Simulation summary

Task: estimate the DFT (PBEsol) result for the (100) surface of Pt4Zn3Ga (I4/mmm) (4.0 Å film).
Answer: vacuum work function 4.92 eV

Task: estimate the HSEsol result for Ga1 N1 Sr1(100) (P4/nmm, tetragonal) (7.5-Å-thick slab) (remark: doubtful: this k-mesh is coarse for a metal).
Answer: vacuum work function 2.27 eV

Q: What does DFT (r2SCAN) give for Bi1 Sc5 Te4(010) (Immm, orthorhombic) (5.8-Å-thick slab)?
A: The vacuum work function is 3.65 eV.

Task: estimate the DFT (PBEsol) result for Ge1 Sc5 Se5(100) (C2/m, monoclinic) (11.4-Å-thick slab).
Answer: vacuum work function 3.89 eV